Simulation summary

We ran r²SCAN on trigonal Tb2O2S (space group #164) and found that its effective mass of holes in the a–b plane is 0.81 mₑ and its hole effective mass along c is 4.7 mₑ.
When orthorhombic SrLaAu2 (space group #38) is calculated with r²SCAN, the width of the photon-energy range with hyperbolic dispersion is 0.00 eV and the mean ε2 over 800–2500 nm (interband only, no Drude term) is 36.
When monoclinic Cs2Pm2ZrSe6 (space group #12) is calculated with HSE06 (remark: 4f levels left out), the calculated Eg (direct) is 2.59 eV.
We ran r2SCAN+rVV10 on BaCaS2 (space group P63/mmc) and found that its E_above_hull is 62 meV per atom, its crystal binding energy relative to isolated atoms is 5.05 eV atom⁻¹ and its ρ is 3.69 g/cm^3.
We ran r²SCAN on Ca4RhPd (space group C2/c) and found that its reflectivity (450 nm) is 42 %, its reflectivity (550 nm) is 52 %, its reflectivity (633 nm) is 56 % and its reflectivity (650 nm) is 56 %.
We ran r²SCAN on orthorhombic Er2ZrS5 (space group #62) and found that its 5d orbital population per Er atom (occupied states) is 1.8, its 4d orbital population per Zr atom (occupied states) is 2.6, its 3p orbital population per S atom (occupied states) is 4.7 and its S 3p-band center vs. VBM (occupied states) is -2.58 eV.
We ran r²SCAN on Zr2CoAu (space group P4/mmm) and found that its calculated band gap is 0.00 eV.
We ran r2SCAN+rVV10 on C13H8Br3CuN2O (space group Pc) and found that its E_form is -0.07 eV atom⁻¹.
We ran r²SCAN on tetragonal ScZr2Rh9 (space group #123) and found that its Sc 3d projected DOS at the Fermi level (states/eV per Sc atom) is 0.55, its Zr 4d projected DOS at the Fermi level (states/eV per Zr atom) is 0.61 and its Rh 4d projected DOS at the Fermi level (states/eV per Rh atom) is 0.78.
We ran HSE06 on rhombohedral Rb6IF12 (space group #148) and found that its calculated band gap is 0.11 eV.
When NbMn2Pd9 (space group P4/mmm) is calculated with r²SCAN, the elastic constant C11 is 228 GPa, the elastic constant C12 is 157 GPa, the elastic constant C13 is 144 GPa, the elastic constant C33 is 222 GPa, the elastic constant C44 is 97.2 GPa and the elastic constant C66 is 99.8 GPa.
We ran r2SCAN+rVV10 on orthorhombic Sr3SnS4 (space group #25) and found that its average Bader volume of Sr is 18.7 Å³, its average Bader volume of Sn is 24.4 Å³ and its average Bader volume of S is 33.3 Å³.
We ran r²SCAN on cubic FeCuAl2 (space group #225) and found that its E_form is -0.23 eV atom⁻¹.
We ran r²SCAN on orthorhombic SnGeP2 (space group #46) and found that its 3p orbital population per P atom (occupied states) is 3.6 and its occupied P 3p band centre relative to EF is -3.82 eV.
We ran r²SCAN on triclinic Na6GaP3 (space group #2) and found that its effective mass mn* for electrons 5° away from the a axis is 0.19 mₑ, its effective electron mass at 8° to the b* axis is 0.20 mₑ and its electron effective mass in a direction tilted 4 degrees from the perpendicular to the ab plane is 0.63 mₑ.
When KBiMgS3 (space group P21/m) is calculated with r2SCAN+rVV10, the volume is 28.1 Å^3/atom.